Simulation summary

formula  case  theory  remark  result
non-crystalline Si3N4 with 4.3 surface NH2 and 4.3 surface NH per square nanometer  reaction Mo(CO)6 → Mo(CO)5* + CO at a full inhibitor layer of butyltrihydroxysilane (bound by Si(nBu)(OH)3 + NH2* → SiC4H11O3* + NH3; 3.4 per nm²), 1.16 nm² cell, gas at 10 Pa  transition-state theory on r2SCAN+rVV10  not checked against measurements; from a constrained structure, not a true saddle; its edge-sharing tetrahedra may be unusually reactive; one patch of a glass that a learned potential made; the final products' energy is unknown; the slab has a lower form; with estimated vibrations  log10 of the site-normalized net reaction rate in s⁻¹ at 150 °C, with competing channels neglected -44.3; log10 of the site-normalized net reaction rate in s⁻¹ at 250 °C, with competing channels neglected -35.9; log10 of the site-normalized net reaction rate in s⁻¹ at 350 °C, with competing channels neglected -30.2
cyclo[C(CC)CHCHC(CH2)CHCH]_ads → cyclo[C(CC)CHCHC(CH)CHCH]_ads + H_ads at the ruthenium (0001) surface  -  rev-vdW-DF2  -  breaking C-H bond distance at the TS 1.64 Å; absolute value of the transition-state imaginary frequency, frozen slab 844 cm⁻¹; Bader charge on the adsorbate in the transition state (net) -1.32 e; ZPVE correction to the forward barrier height -0.14 eV
bilayer of α-In2Se3-type Ga2S3 (fourfold side down) midway between AbBcA BcCaB and AbBcA CaAbC stacking  sites lettered from the bottom, anions in capitals  rev-vdW-DF2  not checked against measurements  Δφ (electrostatic potential in vacuum, above minus below) -2755.4 mV
CH3NH2(ads) on Mo(111)  -  rev-vdW-DF2  this method missed its lab check  adsorption energy (negative values indicate binding) -1.26 eV; reaction energy to form it from the gases CH4, NH3 and H2 -0.22 eV